First-principles data

1. GaYN2 (P3m1): PET-OMAD-S (machine-learned potential) elastic constant C44 9.56 GPa, Poisson's ratio (Hill average) 0.412, longitudinal speed of sound in a polycrystal 5.468 km/s, transverse speed of sound in a polycrystal 2.111 km/s, elastic Debye temperature 291.7 K
2. SrMgO2 (P4/mmm): MACE-MPA-0 (machine-learned potential) elastic constant C44 73.20 GPa, Poisson's ratio (Hill average) 0.220, longitudinal speed of sound in a polycrystal 6.864 km/s, transverse speed of sound in a polycrystal 4.113 km/s, elastic Debye temperature 556.8 K
3. Co3Ag (P-6m2): PET-OMat-S (machine-learned potential) elastic constant C44 41.35 GPa, Poisson's ratio (Hill average) 0.336, longitudinal speed of sound in a polycrystal 4.919 km/s, transverse speed of sound in a polycrystal 2.445 km/s, elastic Debye temperature 350.1 K
4. Hf3Zr2Si4N (R3m): SevenNet-l3i5 (machine-learned potential) (remark: doubtful: it relaxed to a cell whose proportions differ from the given one's by over 8%) elastic constant C44 94.57 GPa, Poisson's ratio (Hill average) 0.354, longitudinal speed of sound in a polycrystal 5.259 km/s, transverse speed of sound in a polycrystal 2.501 km/s, elastic Debye temperature 322.5 K